{"compound": "ZnInGaO4", "space_group": "R3m", "system": "V on Ga's site, ordered model, charge +2", "method": "r2SCAN meta-GGA", "V-O bond length (3 nearest O atoms) [angstrom]": 1.78, "stretching force constant between vanadium and each of its 3 nearest oxygen atoms [eV/Å²]": 16.3, "interatomic distance r(V–O) to the 4th closest O atom [angstrom]": 1.88, "bond-stretching force constant k between V and its 4th closest O atom [eV/Å²]": 6.0, "interatomic distance r(V–O) to the 5th closest O atom [angstrom]": 1.93, "bond-stretching force constant k between V and its 5th closest O atom [eV/Å²]": 3.7}
{"compound": "amorphous In-Ga-Zn oxide (In:Ga:Zn = 1:3:2)", "system": "O atom (bonded to 1 Ga and 3 Zn; 2.98 Å from the defect) at an O vacancy holding two H (charge +2; as one H on metal and a hydroxyl; the missing O was bonded to 1 In, 1 Ga and 2 Zn; nearest metals Ga at 1.7 Å, Zn at 2.1 Å, Zn at 2.3 Å, In at 2.8 Å and Ga at 3.5 Å)", "method": "LAK on r2SCAN geometries", "remark": "such values missed their lab check; a learned potential made the glass", "oxygen-17 quadrupolar coupling C_Q [MHz]": 2.76}
{"compound": "wurtzite AlN", "system": "vacancy–gallium defect pair (Va_N–Ga_Al), charge +1, atom: Al with 3 N at 1.86 to 1.87 Å, 2.0 Å from the defect", "method": "r2SCAN meta-GGA", "remark": "the vacancy's electrons may be shared out unevenly", "ground-state Bader charge of Al [e]": 2.15, "change in Al Bader charge relative to the perfect crystal [e]": -0.26}
{"compound": "pair of neutral Tc and Te atoms in vacuum", "system": "lowest-energy state found, with respect to the isolated atoms", "method": "scalar-relativistic CCSD(T)", "remark": "not checked against measurements", "two-body interaction energy at 1.5 Å separation [eV]": 31.70, "two-body interaction energy at 1.6 Å separation [eV]": 19.55, "two-body interaction energy at 1.8 Å separation [eV]": 6.343, "two-body interaction energy at 2 Å separation [eV]": 0.413, "two-body interaction energy at 2.2 Å separation [eV]": -2.067}
{"compound": "low-cristobalite SiO2 (101) facet carrying trimethylsilyloxy groups at 2.4/nm² and OH at 2.4/nm²", "system": "O atom (in O3; bonded to 2 O) of reacted O3 (turned into CH3O3 (with CH3 from the slab, on Si)), surface coverage 0.61 nm⁻²", "method": "r2SCAN ΔSCF on r2SCAN+rVV10 geometries", "remark": "its lab check passed, but had no case like this; one of several forms of this termination; other products may be lower; less sure, as electrons probably drifted into a level that the hole pulls down", "oxygen 1s ionisation energy referred to the adsorbate-free surface's vacuum level after calibration against a single measured line [eV]": 539.83, "binding energy offset of the oxygen 1s photoemission peak from the substrate's own peak [eV]": 2.57, "core-hole screening contribution to the O 1s BE shift relative to the substrate signal [eV]": -0.50}
{"compound": "SrHfO3 perovskite", "system": "(111) epilayer, in-plane strain +2%, space group P21/c, pseudocubic a ≤ b ≤ c, monodomain, strain clamped, T = 0 K", "method": "r2SCAN+rVV10 with PBEsol's Born charges and ε∞", "remark": "not checked against measurements", "directionally averaged static relative permittivity εr": 31.2, "static εr perpendicular to the film surface": 27.0, "static dielectric tensor component εaa": 30.5, "total (electronic + ionic) dielectric constant along b": 30.5, "static dielectric tensor component εcc": 32.5}
{"compound": "(-111) face of β-ZrF4", "system": "reaction Zr* + 4 F* + 2 Hhfac(g) → Zr vacancy + ZrF2(hfac)2(g) + 2 HF(g) at a top Zr atom (originally bonded to 6 F), 1.80 nm² slab cell", "method": "ωB97M-V//r2SCAN+rVV10", "remark": "r2SCAN+rVV10 missed its lab check on which materials etch", "overall reaction energy, normalized per atom removed [eV]": 2.23}
{"compound": "CH2COH adsorbate on Ni(111)", "method": "optB88-vdW//rev-vdW-DF2", "remark": "the same calculation in rev-vdW-DF2 missed its lab check", "formation energy taking CH4(g), H2O(g) and H2(g) as reference states [eV]": 2.37}
{"compound": "single Ni atom on unsupported 1H-phase TaS2 monolayer with one Ta atom removed", "method": "rev-vdW-DF2", "remark": "not checked against measurements; leaving the opening costs more", "permeation barrier across the sheet, referenced to the landing site [eV]": 0.16, "out-of-plane migration barrier through the layer, starting at the deepest site [eV]": 0.27}
{"compound": "added sodium atom in amorphous SiO2 of low density", "system": "cell average, taking the minimum-energy configuration from each cell", "method": "HSE06 on r2SCAN geometries", "remark": "not checked against measurements; the glass is a bond-switching model; charge or spin leaves the guest in some cells", "trap level Et − Ev (+1/0) [eV]": 6.62}
{"compound": "bare W(110) surface", "system": "C atom (in C6H13S; bonded to 3 H and C) of reacted HexSH (split into C6H13S (on W) and H (on W)), surface coverage 0.88 nm⁻²", "method": "r2SCAN ΔSCF on r2SCAN+rVV10 geometries", "remark": "its lab check passed, but had no case like this; other products may be lower", "carbon 1s electron binding energy below the Fermi level after calibration against a single experimental peak [eV]": 284.62}
{"compound": "bcc W(110)/melt-quenched TaN/bcc W(110) junction with a TaN thickness of about 5 Å", "system": "lowest-energy structure of 3 small-cell samples, stack written from bottom to top, close-packed directions parallel", "method": "r2SCAN meta-GGA", "remark": "a learned potential made the glass; the film has reacted with the leads", "Q_Bader/A of the lower W [e/nm²]": -0.4, "net Bader charge per unit area of the TaN [e/nm²]": -2.8, "Bader charge transfer per unit area, top W (positive when this W donates electrons) [e/nm²]": 3.2}
{"compound": "H diffusion along the Σ9 (114)[1-10] symmetric tilt grain boundary in bcc Mo", "method": "GGA-PBEsol", "remark": "the same calculation in r2SCAN missed its lab check", "E_segr vs the solute in its ground-state site in bulk Mo (<0 = bound) [eV]": -0.97}
{"compound": "ceria (CeO2)", "space_group": "Fm-3m, #225", "system": "interstitial silicon atom", "method": "DD-RSH-CAM", "remark": "a lower state may be missing; this method missed its lab check on levels", "PL FWHM (300 K, hole capture, initial charge +3) [eV]": 0.70}
{"compound": "elementary step CH3CH(CH2)CH3* → CH3C(CH2)CH3* + H* at the Al/Sc-terminated (111) surface of Al3Sc", "method": "RPBE//rev-vdW-DF2", "forward activation barrier from the adsorbed reactant [eV]": 0.70}
{"compound": "solution-phase reaction H2O + Si(GeH3)2(OSiH3)2 → Si(OH)(GeH3)(OSiH3)2 + GeH4 (solvent: water)", "system": "undissociated solutes at 1 mol L⁻¹ in pure water, no explicit solvent molecules", "method": "PBE0-D3(BJ)/SMD//B3LYP-D4", "remark": "checked against only a few measurements", "Gibbs free energy of reaction at 25 °C [kJ mol⁻¹]": -94.2}
{"compound": "(0001) surface of β-Si3N4 with NH2 and NH coverages of 6.0 and 6.0 nm⁻²", "system": "adsorbed product of the step N-BCl2* + NH3 → N-BCl(NH2)* + HCl (earlier: BCl3 binds at N-H and loses Cl as HCl), surface coverage 0.67 nm⁻²", "method": "r2SCAN on r2SCAN+rVV10 geometries", "remark": "the product may have lower forms", "ΔE_vac relative to the adsorbate-free surface [eV]": 0.59}
{"compound": "gas-phase reaction Ti(NMe2)3(StBu) → Ti(NMe2)3 + StBu", "method": "ωB97M-V//PBE0-D3(BJ)", "remark": "not checked against measurements; unsure, as CCSD(T) disagrees", "BDE at 298 K [kJ mol⁻¹]": 319.7, "ΔG_rxn at 298 K and 1 bar [kJ mol⁻¹]": 262, "ΔG_rxn at 500 K and 1 bar [kJ mol⁻¹]": 221, "ΔG_rxn at 700 K and 1 bar [kJ mol⁻¹]": 181}
{"compound": "aqueous-phase ligand exchange between [HfF2(OH)2(H2O)2] and HF yielding [HfF3(OH)(H2O)2] + H2O", "method": "r2SCAN-D4/SMD//B3LYP-D4 with 12 explicit outer waters", "remark": "not checked against measurements, and ωB97M-V/SMD's mean absolute error on binding constants is 1.8 log units", "decimal logarithm of the equilibrium constant K at 25 °C": 8.7}
{"compound": "polar orthorhombic Hf0.5Zr0.5O2 (space group 29) with cation-site Ca at 3.12% and compensating O vacancies on 1.56% of the O sublattice", "system": "(001) film with εxx = εyy = 0% in the film plane, one Zr16Hf15CaO63 SQS supercell, homogeneous reversal, former spacer layers carrying the polarization afterwards and former polar layers acting as spacers", "method": "DFT-LDA", "remark": "the same calculation in r2SCAN+rVV10 missed its lab check; real films switch at far lower fields", "theoretical intrinsic coercivity from the steepest slope of the polarization-reversal path, forward [MV/cm]": 9.8, "intrinsic Ec from the steepest slope of the path (backward) [MV/cm]": 9.6}
{"compound": "GaAl7N8", "space_group": "Cm", "system": "interstitial Ni, an ordered alloy", "method": "DD-RSH-CAM", "dNN(Ni–N) at q = +2 [angstrom]": 2.05, "dNN(Ni–N) at q = +1 [angstrom]": 2.02, "dNN(Ni–N) at q = 0 [angstrom]": 1.89, "dNN(Ni–N) at q = -1 [angstrom]": 1.84, "dNN(Ni–N) at q = -2 [angstrom]": 1.83}
{"compound": "cubic O3SrTi", "system": "boron substituting for strontium", "method": "r2SCAN with HSE06 band edges", "remark": "this method missed its lab check", "highest stable defect charge state [e]": 1, "lowest stable defect charge state [e]": 0.00}
{"compound": "(433) twin boundary in C11b-structured WSi2", "method": "RPBE", "remark": "not checked against measurements", "GBE (grain boundary energy) [J/m^2]": 1.616}
{"compound": "non-crystalline Ga-Zn oxide of metal composition Ga:Zn = 1:1", "system": "O atom (neighbours Ga at 1.88 Å (which has 4 O), Ga at 1.92 Å (4 O), Ga at 1.98 Å (4 O); 1.92 Å from the defect) at an O vacancy (charge +2; the missing O was bonded to 2 Ga and 2 Zn; nearest metals Ga at 1.8 Å, Ga at 2.4 Å, Zn at 2.5 Å, Zn at 2.8 Å and Zn at 2.8 Å)", "method": "HSE06 on r2SCAN geometries", "remark": "such values missed their lab check; a learned potential made the glass; includes a lasting rearrangement of the glass", "oxygen-17 quadrupolar coupling C_Q [MHz]": 6.41, "asymmetry parameter η of the electric field gradient tensor": 0.27}
{"compound": "the gas-phase reaction BMe(NH2)2 → BMe(NH2) + NH2", "method": "a collision-limit estimate on ωB97M(2)//PBE0-D3(BJ)", "remark": "not checked against measurements", "log₁₀ of the upper-bound high-pressure-limit rate coefficient in s⁻¹ at 200 °C": -40.4, "log₁₀ of the upper-bound high-pressure-limit rate coefficient in s⁻¹ at 300 °C": -30.1, "log₁₀ of the upper-bound high-pressure-limit rate coefficient in s⁻¹ at 400 °C": -22.8}
{"compound": "wurtzite CdS", "system": "interstitial oxygen atom", "method": "HSE06 hybrid DFT", "dNN(O–S) at q = +1 [angstrom]": 1.56, "dNN(O–S) at q = 0 [angstrom]": 1.63}
{"compound": "clean cobalt (0001) surface", "system": "ordered monolayer of the sulfonic acid C12H26O3S (R-SO3H → RSO3* + ½ H2, R = dodecyl), grafting density 4.76 molecules/nm², 1 per simulation cell", "method": "rev-vdW-DF2", "remark": "this kind of calculation missed its lab check; such tilts were far too large", "tail-group tilt (from surface normal) [°]": 36}
{"compound": "Si0.5Ge0.5(100)-(2×1), with one H on each dimer atom", "system": "etch step (*Ge)2(*GeH)SiH + HF(g) → (*Ge)2SiHF + *GeH2 (HF breaking the Si-Ge dimer bond), at a site where one Si atom starts bonded to H at 1.49, Ge at 2.38, Ge at 2.39, Ge at 2.44 Å, 1.22 nm² cell", "method": "r2SCAN+rVV10", "remark": "one random arrangement of the alloy", "r(Si-F) at the TS, bond formed [angstrom]": 2.08, "r(Ge-H) at the TS, bond formed [angstrom]": 2.05, "fluorine-hydrogen distance in the transition-state geometry, for the bond that breaks [angstrom]": 1.01, "silicon-germanium distance in the transition-state geometry, for the bond that breaks [angstrom]": 3.07, "lower bound on the barrier's imaginary frequency along the reaction coordinate at the transition state [1/cm]": 304}
{"compound": "InP", "space_group": "F-43m", "system": "intrinsic stacking fault on (111)", "method": "r2SCAN meta-GGA", "fault energy per unit area [mJ/m²]": 20.2, "unrelaxed fault energy [mJ/m²]": 20.6}
{"compound": "CH3NC(CH3)(O)NCH3 adsorbate on Ru(0001)", "method": "RPBE//rev-vdW-DF2", "remark": "the same calculation in rev-vdW-DF2 missed its lab check", "energy of formation from CH4(g), NH3(g), H2O(g) and H2(g) [eV]": 6.08}
{"compound": "gas-phase reaction Te(SMe)2 → Te(SMe) + SMe", "method": "a collision-limit estimate on CCSD(T)//PBE0-D3(BJ)", "remark": "not checked against measurements", "log₁₀ of the upper-bound high-pressure-limit rate coefficient in s⁻¹ at 200 °C": -4.1, "log₁₀ of the upper-bound high-pressure-limit rate coefficient in s⁻¹ at 300 °C": -0.2, "log₁₀ of the upper-bound high-pressure-limit rate coefficient in s⁻¹ at 400 °C": 2.6}
{"compound": "C", "space_group": "Fd-3m, #227", "system": "copper interstitial migration, path: the lowest for long-range travel, charge 0", "method": "GGA-PBEsol", "remark": "a rival form or path lies close; the same calculation in r2SCAN missed its lab check", "migration volume (positive if pressure raises the barrier) [Å3]": -0.9, "dE_m/dε for in-plane biaxial strain, (001) plane (ε > 0 in tension, min. over orientations) [meV/%]": 32, "maximum ∂Em/∂ε_biax over orientations, (001) plane, tensile strain positive [meV/%]": 52, "min. dE_m/dε over orientations (uniaxial stress ∥ [110], tensile ε > 0) [meV/%]": -170, "max. dE_m/dε over orientations (uniaxial stress ∥ [110], tensile ε > 0) [meV/%]": 202}